intermetallic NiCuAl3 [#156] was studied in MS-PBEl (remark: doubtful: it includes the strain energy of another functional's geometry), where its heat of formation equals -0.45 eV per atom.
Within DFT-PBEsol, a Ga5PAs2Sb2(010) slab [#8] (6.1 Å thin film) is found to have an E_vac − E_VBM of 4.94 eV.
A neutral H interstitial defect (H_i) in double perovskite LiLa2SbO6 (simulation box of 40 atoms) was studied in GAM, where its calculated largest energy gap near the Fermi level equals 2.757 eV and its calculated ε(lowest unoccupied) − ε(highest occupied) equals 0.353 eV.
O-site P (P_O) (site 3 of 4) in ordered Sn0.25Ge0.75O2 [#47] (1 of 32 replaced) was studied in HLE16, where its calculated ε(lowest unoccupied) − ε(highest occupied) equals 0.000 eV.
MgCd4S3Te2 [I-4m2] was studied in DFT-r2SCAN, where its V/N equals 28.7 Å^3/atom.
Within DFT-HSE06, Ag substituting for Zn in Y2Pd4ZnSi3 [P-4m2] (1 in 4) is found to have a N(E) within ~0.4 eV of EF of 0.434 states/eV per atom.
Sr4Ta2PN5 [#1] (dopant pair: middle) was studied in DFT-r2SCAN, where its pair binding energy (negative = bound) equals -0.567 eV.
ZrSe2Cl2 [#12] was studied in PET-OMAD-S+D3(BJ) (machine-learned potential), where its lowest zone-centre optic mode frequency (negative when imaginary) equals 73.44 cm^-1.
Within WC, a film with its surfaces parallel to the (110) planes of ordered AlP0.5As0.5 (around 8 angstroms thick, outermost arsenic swapped out for antimony) is found to have an E_vac − E_VBM of 5.34 eV.
A film with its surfaces parallel to the (001) planes of intermetallic TiCo (around 8 angstroms thick, outermost cobalt swapped out for nickel) was studied in DFT-PBEsol, where its avg. NN distance rNN equals 2.422 angstrom, its distance between the outermost atomic planes equals 6.207 angstrom and its dNN between a substituted site and the rest of the film equals 2.397 angstrom.
Ru2Si (ruthenium silicide) [#62] was studied in DFT-HSE06, where its N(E) within ~0.4 eV of EF equals 0.523 states/eV per atom.
Within BEEF-vdW, the (010) surface of Hf2PtGe2 [C2/m] (8.1 Å film) is found to have a WF of 4.63 eV.
Within DFT-r2SCAN, an intermetallic LuPdAl(10-10) slab [#189] (18.6 Å thin film) is found to have an avg. NN distance rNN of 2.709 angstrom, a height difference between the highest and lowest nuclei in the film of 17.30 angstrom and a shortest interatomic distance of 2.580 angstrom.
Pd-site Li (Li_Pd) (site 3 of 3) in intermetallic Ti4Pd5Zn [#123] (1 of 20 replaced) was studied in DFT-r2SCAN, where its N(E) within ~0.4 eV of EF equals 0.971 states/eV per atom.
Ge5C3 [#121] was studied in DFT-PBEsol, where its isotropic shear modulus μ (Hill approximation) equals 105.7 GPa, its VRH-averaged elastic modulus E equals 253.7 GPa, its elastic constant C11 equals 245.9 GPa, its elastic constant C12 equals 87.10 GPa, its elastic constant C13 equals 91.64 GPa and its elastic constant C33 equals 236.9 GPa.
intermetallic Hf2NiCu3Ga2 [#156] was studied in DFT-PBEsol, where its elastic constant C33 equals 272.9 GPa, its elastic constant C44 equals 71.18 GPa, its ν_VRH equals 0.299, its isotropic aggregate VP equals 4.851 km/s, its transverse wave speed cT in a polycrystalline solid equals 2.598 km/s and its elastic Debye temperature θD equals 354.6 K.
Within DFT-HSE06, Na2Ga2GeSe6 [#43] is found to have a calculated largest energy gap near the Fermi level of 2.827 eV and a calculated ε(lowest unoccupied) − ε(highest occupied) of 2.827 eV.
Within DFT-HSE06, an intermetallic SrPd2Al(100) slab [#59] (8.6 Å thin film) is found to have a N(E) within ~0.2 eV of EF of 0.306 states/eV per atom.
A two-dimensional crystal of ordered InSe0.75S0.25 [#10] (2-layer slab) was studied in HSE06+D3, where its calculated minimum direct band gap equals 1.987 eV and its directionally averaged hole effective mass (harmonic mean) equals 5.047 m0.
Mg2PbMnO6 (magnesium lead manganese oxide) [#146] was studied in r2SCAN+rVV10, where its maximum atom-resolved spin moment equals 2.647 μ_B.
Cu-site Rh (Rh_Cu) in Cu2ZnSnSe4 (copper zinc tin selenide) [#121] (dopant: Rh, 10%) was studied in DFT-r2SCAN, where its calculated ε(lowest unoccupied) − ε(highest occupied) equals 0.000 eV.
Within SCAN+rVV10, a two-dimensional crystal of HfS2Br2 [#12] (2-layer slab) is found to have a calculated E_gap of 2.04 eV.
an Y4N2Te3(010) slab [#12] (6.1 Å thin film) was studied in HSEsol, where its E_vac − E_VBM equals 4.29 eV.
P-site Te (Te_P) in Ga4PAsSb2 [#82] (1 of 4 replaced) was studied in DFT-HSE06 (remark: doubtful: it includes the strain energy of another functional's geometry), where its energy of substitution equals 1.20 eV.